Calculated properties

With r2SCAN+U and HSE06, we obtain for low-temperature 2H-BaMnO$_3$ a single-crystal elastic constant C11 of 154 GPa, a single-crystal elastic constant C12 of 57.9 GPa, a single-crystal elastic constant C13 of 13.0 GPa, a single-crystal elastic constant C33 of 200 GPa and a single-crystal elastic constant C44 of 13.8 GPa.

With r2SCAN+U and HSE06, we obtain for CoLi$_2$O$_4$Si (Pna2$_1$) a single-crystal elastic constant C44 of 50.5 GPa, a single-crystal elastic constant C55 of 42.0 GPa and a single-crystal elastic constant C66 of 47.8 GPa.

With r²SCAN, we obtain for Ag$_2$CdO$_4$Si (I$\bar{4}$) a single-crystal elastic constant C11 of 162 GPa, a single-crystal elastic constant C12 of 107 GPa, a single-crystal elastic constant C13 of 74.0 GPa, a single-crystal elastic constant C33 of 118 GPa, a single-crystal elastic constant C44 of 15.2 GPa and a single-crystal elastic constant C66 of 6.9 GPa.

Calculations on O$_{19}$Sr$_8$V$_6$ (C2) with r2SCAN+U and HSE06 yield a single-crystal elastic constant C11 of 271 GPa, a single-crystal elastic constant C12 of 80.0 GPa, a single-crystal elastic constant C13 of 80.8 GPa, a single-crystal elastic constant C22 of 249 GPa, a single-crystal elastic constant C23 of 79.8 GPa and a single-crystal elastic constant C33 of 270 GPa.

Calculations on Fe$_4$La$_3$O$_{12}$Y (Pm) with r2SCAN+U and HSE06 yield a single-crystal elastic constant C11 of 305 GPa, a single-crystal elastic constant C12 of 134 GPa, a single-crystal elastic constant C13 of 131 GPa, a single-crystal elastic constant C22 of 282 GPa, a single-crystal elastic constant C23 of 124 GPa and a single-crystal elastic constant C33 of 259 GPa.

With r2SCAN+rVV10 and PBEsol+U, we obtain for BaFe$_2$Se$_3$ (Pmc2$_1$) a single-crystal elastic constant C11 of 87.5 GPa, a single-crystal elastic constant C12 of 34.2 GPa, a single-crystal elastic constant C13 of 27.8 GPa, a single-crystal elastic constant C22 of 61.8 GPa, a single-crystal elastic constant C23 of 26.3 GPa and a single-crystal elastic constant C33 of 49.5 GPa.

Calculations on O$_9$Pb$_3$Ti$_2$Zr (Cm) with r²SCAN yield a single-crystal elastic constant C46 of 6.8 GPa.

With r2SCAN+rVV10 and r2SCAN, we obtain for AgAlTeS (Cc) a single-crystal elastic constant C44 of 27.5 GPa, a single-crystal elastic constant C55 of 24.6 GPa, a single-crystal elastic constant C66 of 13.4 GPa, a single-crystal elastic constant C15 of -4.6 GPa, a single-crystal elastic constant C25 of 2.6 GPa and a single-crystal elastic constant C35 of -2.5 GPa.

With r2SCAN+rVV10 and r2SCAN, we obtain for GeSe$_4$Sn (P$\bar{4}$2c) a single-crystal elastic constant C11 of 42.3 GPa, a single-crystal elastic constant C12 of 8.6 GPa, a single-crystal elastic constant C13 of 28.0 GPa, a single-crystal elastic constant C33 of 39.8 GPa, a single-crystal elastic constant C44 of 24.9 GPa and a single-crystal elastic constant C66 of 8.1 GPa.

With r²SCAN, we obtain for Ba$_5$N$_6$Si$_2$ (P2$_1$2$_1$2$_1$) a single-crystal elastic constant C11 of 115 GPa, a single-crystal elastic constant C12 of 45.9 GPa, a single-crystal elastic constant C13 of 54.6 GPa, a single-crystal elastic constant C22 of 87.8 GPa, a single-crystal elastic constant C23 of 49.5 GPa and a single-crystal elastic constant C33 of 123 GPa.

Calculations on AlO$_6$SbZr (P4$_2$nm) with r²SCAN yield a single-crystal elastic constant C11 of 289 GPa, a single-crystal elastic constant C12 of 178 GPa, a single-crystal elastic constant C13 of 144 GPa, a single-crystal elastic constant C33 of 458 GPa, a single-crystal elastic constant C44 of 112 GPa and a single-crystal elastic constant C66 of 208 GPa.

With r2SCAN+U and HSE06, we obtain for Ni$_2$O$_6$PdTi (R3) a single-crystal elastic constant C15 of 14.8 GPa.

With r²SCAN, we obtain for 19H-SiC (P3m1) a single-crystal elastic constant C11 of 526 GPa, a single-crystal elastic constant C12 of 110 GPa, a single-crystal elastic constant C13 of 51.5 GPa, a single-crystal elastic constant C33 of 576 GPa, a single-crystal elastic constant C44 of 173 GPa and a single-crystal elastic constant C14 of 8.6 GPa.

Calculations on CuPt-ordered AsIn$_2$P (R3m) with r2SCAN+rVV10 and r2SCAN yield a single-crystal elastic constant C11 of 114 GPa, a single-crystal elastic constant C12 of 44.5 GPa, a single-crystal elastic constant C13 of 37.4 GPa, a single-crystal elastic constant C33 of 122 GPa, a single-crystal elastic constant C44 of 27.0 GPa and a single-crystal elastic constant C14 of -10.3 GPa.

Calculations on P$_2$S$_7$Zn$_2$ (C2) with r²SCAN yield a single-crystal elastic constant C11 of 65.1 GPa, a single-crystal elastic constant C12 of 23.2 GPa, a single-crystal elastic constant C13 of 9.5 GPa, a single-crystal elastic constant C22 of 47.9 GPa, a single-crystal elastic constant C23 of 11.1 GPa and a single-crystal elastic constant C33 of 95.1 GPa.

Calculations on SrCaZnSbAs (Cmc21) with r2SCAN+rVV10 and r2SCAN yield a single-crystal elastic constant C44 of 18.7 GPa, a single-crystal elastic constant C55 of 35.6 GPa and a single-crystal elastic constant C66 of 42.0 GPa.

With r²SCAN, we obtain for Bi$_4$O$_{12}$Ti$_3$ (Cc) a single-crystal elastic constant C11 of 118 GPa, a single-crystal elastic constant C12 of 72.5 GPa, a single-crystal elastic constant C13 of 50.5 GPa, a single-crystal elastic constant C22 of 207 GPa, a single-crystal elastic constant C23 of 16.4 GPa and a single-crystal elastic constant C33 of 156 GPa.

With r2SCAN+rVV10 and HSE06, we obtain for Mg$_4$MnSe$_5$ (Cm) a single-crystal elastic constant C44 of 21.6 GPa, a single-crystal elastic constant C55 of 17.6 GPa, a single-crystal elastic constant C66 of 12.0 GPa, a single-crystal elastic constant C15 of 2.6 GPa, a single-crystal elastic constant C25 of 5.8 GPa and a single-crystal elastic constant C35 of -8.5 GPa.

Calculations on AsBaLi (P$\bar{6}$m2) with r2SCAN+rVV10 and r2SCAN yield a single-crystal elastic constant C11 of 80.5 GPa, a single-crystal elastic constant C12 of 21.8 GPa, a single-crystal elastic constant C13 of 13.5 GPa, a single-crystal elastic constant C33 of 85.2 GPa and a single-crystal elastic constant C44 of 19.2 GPa.

Calculations on wurtsalt N$_2$ZnZr with r²SCAN yield a single-crystal elastic constant C11 of 365 GPa, a single-crystal elastic constant C12 of 137 GPa, a single-crystal elastic constant C13 of 94.5 GPa, a single-crystal elastic constant C33 of 362 GPa, a single-crystal elastic constant C44 of 55.2 GPa and a single-crystal elastic constant C14 of 6.2 GPa.

Calculations on MnTe$_5$Zn$_4$ (Cm) with r2SCAN+rVV10 and PBEsol+U yield a single-crystal elastic constant C11 of 88.2 GPa, a single-crystal elastic constant C12 of 27.7 GPa, a single-crystal elastic constant C13 of 35.2 GPa, a single-crystal elastic constant C22 of 83.2 GPa, a single-crystal elastic constant C23 of 37.6 GPa and a single-crystal elastic constant C33 of 79.0 GPa.

Calculations on Na$_2$O$_4$SiZn (Pc) with r²SCAN yield a single-crystal elastic constant C46 of 0.7 GPa.

With r²SCAN, we obtain for ClF$_3$Sn$_2$ (P2$_1$3) a single-crystal elastic constant C11 of 30.4 GPa, a single-crystal elastic constant C12 of 16.4 GPa and a single-crystal elastic constant C44 of 10.3 GPa.

Calculations on CuGa$_5$Te$_8$ (C2) with r2SCAN+rVV10 and r2SCAN yield a single-crystal elastic constant C11 of 75.0 GPa, a single-crystal elastic constant C12 of 28.5 GPa, a single-crystal elastic constant C13 of 10.9 GPa, a single-crystal elastic constant C22 of 58.5 GPa, a single-crystal elastic constant C23 of 28.2 GPa and a single-crystal elastic constant C33 of 74.9 GPa.

Calculations on Sn3GeS4 (Pm) with r2SCAN+rVV10 and r2SCAN yield a single-crystal elastic constant C44 of 26.5 GPa, a single-crystal elastic constant C55 of 24.7 GPa, a single-crystal elastic constant C66 of 38.3 GPa, a single-crystal elastic constant C15 of -0.8 GPa, a single-crystal elastic constant C25 of 1.5 GPa and a single-crystal elastic constant C35 of 0.7 GPa.

Calculations on Mg$_2$O$_7$PV (Cm) with r²SCAN yield a single-crystal elastic constant C11 of 151 GPa, a single-crystal elastic constant C12 of 74.0 GPa, a single-crystal elastic constant C13 of 90.1 GPa, a single-crystal elastic constant C22 of 177 GPa, a single-crystal elastic constant C23 of 102 GPa and a single-crystal elastic constant C33 of 205 GPa.

With r²SCAN, we obtain for sodalite-type ClGa$_3$Li$_4$O$_{12}$Si$_3$ a single-crystal elastic constant C11 of 87.5 GPa, a single-crystal elastic constant C12 of 44.1 GPa and a single-crystal elastic constant C44 of 40.3 GPa.

Calculations on Ga-1212 (Cu$_2$GaO$_7$Sr$_2$Y) with r2SCAN and HSE06 yield a single-crystal elastic constant C44 of 70.3 GPa, a single-crystal elastic constant C55 of 50.4 GPa and a single-crystal elastic constant C66 of 53.4 GPa.

Calculations on Cu$_4$HfSe$_4$ (I$\bar{4}$2m) with r²SCAN yield a single-crystal elastic constant C11 of 103 GPa, a single-crystal elastic constant C12 of 43.7 GPa, a single-crystal elastic constant C13 of 51.3 GPa, a single-crystal elastic constant C33 of 100 GPa, a single-crystal elastic constant C44 of 32.9 GPa and a single-crystal elastic constant C66 of 40.3 GPa.

With r2SCAN+U and HSE06, we obtain for FeV3O8 (Cm) a single-crystal elastic constant C44 of 49.8 GPa, a single-crystal elastic constant C55 of 55.6 GPa, a single-crystal elastic constant C66 of 55.4 GPa, a single-crystal elastic constant C15 of 2.8 GPa, a single-crystal elastic constant C25 of -2.7 GPa and a single-crystal elastic constant C35 of 15.4 GPa.

Calculations on HgSe$_2$Zn (Cm) with r2SCAN+rVV10 and r2SCAN yield a single-crystal elastic constant C11 of 97.3 GPa, a single-crystal elastic constant C12 of 37.6 GPa, a single-crystal elastic constant C13 of 45.9 GPa, a single-crystal elastic constant C22 of 88.7 GPa, a single-crystal elastic constant C23 of 49.8 GPa and a single-crystal elastic constant C33 of 88.5 GPa.

Calculations on CsIn3 (I-4m2) with r²SCAN yield a single-crystal elastic constant C11 of 55.0 GPa, a single-crystal elastic constant C12 of 7.2 GPa, a single-crystal elastic constant C13 of 12.1 GPa, a single-crystal elastic constant C33 of 56.9 GPa, a single-crystal elastic constant C44 of 15.9 GPa and a single-crystal elastic constant C66 of 8.0 GPa.